DFT results

| Formula | Space group | System | Functional | Result |
|---|---|---|---|---|
| body-centered cubic elemental lithium | - | C_i^{×}, supercell size: 54 atoms | DFT-PBE | maximum change in position of a host atom 0.788 Å |
| Cs8BaPbBr12 | R-3 | - | DFT-PBE | one-third of the trace of the high-frequency dielectric tensor 2.802; static refractive index n(0) averaged over directions 1.674; linear birefringence (e-ray index minus o-ray index) 0.013 |
| Hf3SnSe2S6 | C2/m | atomically thin sheet, 2 monolayers | MACE-MPA-0+D3(BJ) (machine-learned potential) | cleaving energy 0.41 J m-2 |
| M'-type yttrium orthotantalate | - | Ta_Y^{×}, supercell size: 24 atoms | DFT-PBE | net spin magnetic moment per cell 2 μB |
| 1T-HfSe2 | P-3m1 | sheet, 2 layers | r2SCAN+rVV10 | EA 5.06 eV |
| ordered Hf0.8Ti0.2S2 | C2/m | atomically thin sheet, 2 monolayers | DFT (LDA) | conduction-band effective mass 0.56 m_0 |
| ordered Ga0.6Al0.4P0.6As0.4 | Cm | Ni_Al (next to 1 As and 3 P), on 1 of 6 sublattice sites | DFT-PBEsol | ΔE_sub 1.97 eV |
| copper monochloride | - | slab cut parallel to the (110) plane, ~9 Å thick, outermost Cl replaced by Br | MS2 | ionisation energy 5.17 eV |